DFT results

crystal	functional	remark	result
one Bi atom on a substrate-free 1H-TaS₂ single layer with an isolated S vacancy in the upper atomic plane of S	r2SCAN+rVV10 on rev-vdW-DF2 geometries	not checked against measurements; noisy, as this method makes the sheet falsely magnetic	out-of-plane diffusion barrier across the sheet from the top side, from the landing site 4.91 eV; crossing barrier from the lower face to the upper face, with the landed adatom as initial state 3.82 eV
single Ru atom on freestanding monolayer 1H-MoS₂ with one Mo and three adjacent S atoms removed from the upper face	RPBE on r2SCAN+rVV10 geometries	not checked against measurements; assumes that the spin changes freely; leaving the opening costs more; this method shows no barrier at that structure	crossing barrier from the lower face to the upper face, with the landed adatom as initial state -0.01 eV
one Ir atom on free-standing monolayer 1H-MoSe2 with one Se vacancy in the upper face	RPBE on r2SCAN+rVV10 geometries	not checked against measurements; from below, a trap on the path costs more to leave	out-of-plane diffusion barrier across the sheet from the top side, from the landing site 2.99 eV; crossing barrier from the lower face to the upper face, with the landed adatom as initial state 0.58 eV
one iron atom on an unsupported 1H-MoTe₂ monolayer with a pair of tellurium vacancies stacked directly above one another in the two faces	RPBE on r2SCAN+rVV10 geometries	not checked against measurements; leaving the opening costs more	Eb for penetration through the sheet, from the landing site 0.74 eV
one Pb atom on defect-free freestanding single-layer 1T-SnS₂	RPBE on r2SCAN+rVV10 geometries	not checked against measurements; may not be converged; the highest hop lies on one face, not in the crossing	Eb for penetration through the sheet, from the landing site 1.57 eV
one Co atom on defect-free freestanding single-layer 1T-HfSe₂	r2SCAN+rVV10	not checked against measurements; assumes that the spin changes freely	Eb for penetration through the sheet, from the landing site 1.60 eV; through-sheet diffusion barrier from the deepest site 1.88 eV
one iridium atom on an unsupported, defect-free monolayer of InSe	rev-vdW-DF2 on r2SCAN+rVV10 geometries	not checked against measurements; a trap on the path costs more to leave	Eb for penetration through the sheet, from the landing site 0.69 eV
single Rh adatom on freestanding single-layer h-BN with an N-centred tetravacancy (central N and its three neighbours removed)	r2SCAN+rVV10	not checked against measurements; the atom falls into the opening, which then holds it; leaving the opening costs more	Eb for penetration through the sheet, from the landing site 0.00 eV